Calculated properties

Task: estimate the DFT-PBEsol result for an atomically thin sheet of gallium telluride (+1.5% uniaxial strain along a shortest lattice vector, other dimensions held).
Answer: mean nearest-neighbor separation 2.553 Å, thickness d from the bottommost to the topmost atom 4.962 Å, shortest Ga–X distance (X in the first shell) 2.438 Å and maximum distance from Ga to its first-shell neighbors 2.676 Å

Task: estimate the PET-OMAD-S (machine-learned potential) result for NbMoN2 in P-6m2.
Answer: Voigt–Reuss–Hill shear modulus 159.3 GPa, Hill-averaged Young's modulus 409.1 GPa, stiffness matrix element C11 500.9 GPa, stiffness matrix element C12 193.5 GPa, stiffness matrix element C13 212.6 GPa and stiffness matrix element C33 614.1 GPa